Simulation summary

InGaZnO$_{4}$ (amorphous), O atom (neighbours Ga at 1.89 Å (which has 6 O), In at 2.11 Å (5 O), In at 2.26 Å (4 O); 2.88 Å from the defect) at an O vacancy (charge 0; the missing O was bonded to 2 In and 1 Ga; nearest metals Ga at 1.7 Å, In at 1.9 Å, In at 2.7 Å, In at 3.5 Å and In at 3.6 Å)
functional: LAK with a full core hole on r²SCAN geometries
remark: such values missed their lab check; a learned potential made the glass
O K-edge absorption onset shift relative to the same atom without the defect: -0.59 eV
O K-edge absorption centroid shift relative to the same atom without the defect: 0.08 eV

4H-SiC (P63mc), interstitial Zn, 4H polytype, charge +2, no free-carrier scattering, 1e20 defects/cm³, averaged over directions
functional: PBEsol (partly with r²SCAN force constants) + T-matrix and Boltzmann transport
remark: the same calculation in r2SCAN missed its lab check on dopants that give free carriers; the defect's scattering is probably a little low
phonon heat conductivity at a temperature of 200 K: 267 W m-1 K-1
phonon heat conductivity at a temperature of 400 K: 120 W m-1 K-1
phonon heat conductivity at a temperature of 600 K: 83.0 W m-1 K-1

excess Au atom in non-crystalline Ta$_{36}$Si$_{14}$N$_{50}$, relaxation started from the biggest holes in the network, averaged over sites
functional: r²SCAN
remark: a learned potential made the glass
q$_{Bader}$(Au) at the energy minimum: -0.51 e
volume of the Bader basin of Au at its resting site: 20.5 Å³
magnetic moment on Au at its relaxed site: 0.0 Bohr magnetons
shortest interatomic distance from Au after relaxation: 2.21 Å

single tungsten adatom on a bare TiC(100) surface, unreacted on the surface
functional: r²SCAN+rVV10
remark: this method missed its lab check
−E$_{ads}$, relative to the free atom (positive for stable adsorption): 5.02 eV

SiHOC(CH$_{3}$)(CHC(CH$_{3}$)(O))(ads) → SiOC(CH$_{3}$)(CHC(CH$_{3}$)(O))(ads) + H(ads) on Cu(111)
functional: rev-vdW-DF2
remark: not checked against measurements
reaction energy with each species adsorbed separately: 0.19 eV

amorphous In-Zn oxide (In:Zn = 1:3), 18 In atoms, defect-free, quenched sample 2
functional: HSE06 on r²SCAN geometries
remark: such values missed their lab check, which had only other elements; a learned potential made the glass
overall mean magnitude of the ¹¹⁵In NMR quadrupolar coupling C_Q: 202 MHz
average magnitude of C_Q(¹¹⁵In) for the 10 In atoms bonded to 5 O: 226 MHz
average magnitude of C_Q(¹¹⁵In) for the 8 In atoms bonded to 6 O: 171 MHz

an isolated pair of neutral Cr and Kr atoms, lowest electronic state found, relative to the separate atoms
functional: scalar-relativistic ωB97M-V
remark: not checked against measurements
interatomic potential energy U(r) at r = 0.25 Å: 9074.7 eV
interatomic potential energy U(r) at r = 0.3 Å: 5962.5 eV
interatomic potential energy U(r) at r = 0.35 Å: 4093.4 eV
interatomic potential energy U(r) at r = 0.4 Å: 2788.7 eV
interatomic potential energy U(r) at r = 0.45 Å: 1965.5 eV
interatomic potential energy U(r) at r = 0.5 Å: 1434.4 eV

rutile TiO2 (P42/mnm), Er on Ti's site
functional: HSE
remark: the host's gap is unsure; not checked against measurements; 4f levels left out
(-/+) thermodynamic transition level above the valence band edge: 0.64 eV
(-/+) thermodynamic transition level below the conduction band edge: 2.77 eV

gas-phase dissociative electron attachment e⁻ + MoO2Cl(OMe) → MoO2(OMe) + Cl⁻
functional: ωB97M-V//ωB97X-D3(BJ)
remark: not checked against measurements
0 K thermochemical threshold energy: 0.62 eV

clean Ru(0001) surface, bis(cyclopentadienyl)ruthenium adsorbed on a full inhibitor layer of acetylacetone (enol) (bound by Hacac → C5H7O2* + ½ H2; 2.5 per nm²), supercell area 1.57 nm², p$_{gas}$ = 10 Pa
functional: transition-state theory on optB88-vdW//r²SCAN+rVV10
remark: not checked against measurements; with estimated vibrations
log10 of the equilibrium fractional coverage of the molecular (non-dissociated) precursor state at 250 °C, ignoring its reactions: -4.1

reaction of HF with AlF$_{2}$(H$_{2}$O)–OAl(OH)$_{2}$(H$_{2}$O) (model compound for Al$_{2}$O$_{3}$) that cleaves the Al–O linkage in aqueous solution, with 3 extra explicit water molecules and 1 M etchant, route where the new group first attaches to the metal
functional: r²SCAN-D4/SMD//B3LYP-D4
remark: this method missed its lab check; includes the metal's uptake of water; the metal may hold too few waters; forms with a further bridge, which can be much lower, were left out
G$_{rel}$ of the reactant complex (RC) at 25 °C, with the infinitely separated reactants set to zero: -25.6 kJ/mol
free energy of TS1 (Al–F formation with H transfer) relative to the isolated reactants at 25 °C: -10.1 kJ/mol
intermediate free energy referenced to the free reactants (bond not yet broken, entering group other than water bonded to the metal, 25 °C): -45.6 kJ/mol
relative free energy of TS2 at 25 °C (Al-O cleavage, separated reactants taken as zero): -19.0 kJ/mol
G(product complex) − G(separated reactants) at 25 °C: -43.3 kJ/mol

gas-phase dissociation BeMe2 → BeMe + CH3
functional: PBE0-D3(BJ)//ωB97X-D3(BJ)
remark: not checked against measurements
BDE at 0 K: 3.85 eV